Ga3SbN2As2 in Pm was studied in r²SCAN, where its mean first-shell distance ⟨R⟩ for the Sb site equals 2.200 angstrom.
Within HSE06+D3, C18H10Cl2Sb2 in P21/c is found to have a mean first-shell distance ⟨R⟩ for the Sb site of 1.732 angstrom.
Within HSE, K<sub>3</sub>BSb<sub>2</sub> in C2/c, No. 15 is found to have a mean first-shell distance ⟨R⟩ for the Sb site of 2.081 angstrom.
Ga<sub>5</sub>Sb<sub>3</sub>N<sub>5</sub>As<sub>3</sub> in Pm, No. 6 was studied in GGA-PBEsol, where its mean first-shell distance ⟨R⟩ for the Sb site equals 2.347 angstrom.
InGaB<sub>2</sub>Sb<sub>4</sub> in P1, No. 1 was studied in r²SCAN (remark: doubtful: the result may have an error that comes from the set-up or the analysis), where its mean first-shell distance ⟨R⟩ for the Sb site equals 2.473 angstrom.